Computed values

With r²SCAN+rVV10, we obtain for the reaction P-O + HBr → P-Br + H-O of one molecule with one P-O bond in borophosphosilicate glass with three B and two P to 14 Si (modelled as Si28B6P4O75) (at one 1.56 Å bond picked as typical, with the attacked P bonded to 4 O, and the leaving O to 1 P and 1 Si at an angle of 138° to the bond, with the molecule beside it, before it reacts) (remark: the glass is a bond-switching model) an internuclear distance r between the attacked phosphorus and the leaving oxygen of 1.56 angstrom, a distance of the molecule's bromine atom from the attacked phosphorus atom of 5.56 angstrom, a distance between the Br of the molecule and the transferred H of 1.49 angstrom and a distance d(O–H) between the leaving and transferred atoms of 5.13 angstrom.